Calculated properties

HSE run on wurtzite AlN (P63mc), C on N's site next to O on N's site, charge -1, spin 1/2, about Cs symmetry, nucleus: Al with 3 N at 1.90 to 1.95 Å and 1 O at 2.02 Å, with the most spin, mean of 2 alike (remark: this charge is never the stable one; the isotropic part lacks core polarization) finished: ²⁷Al isotropic hyperfine coupling constant = 212 MHz, b(²⁷Al) = (A_∥ − A_iso)/2 = 18.1 MHz
HSE run on α-alumina (R-3c), sulfur atom occupying an oxygen lattice site, charge +1, spin 1/2, about C2 symmetry, nucleus: Al with 5 O at 1.77 to 2.06 Å and 1 S at 2.13 Å, 2.13 Å from the atom with the most spin, mean of 2 alike (remark: this charge is never the stable one; the isotropic part lacks core polarization) finished: ²⁷Al isotropic hyperfine coupling constant = -14.4 MHz, b(²⁷Al) = (A_∥ − A_iso)/2 = 0.24 MHz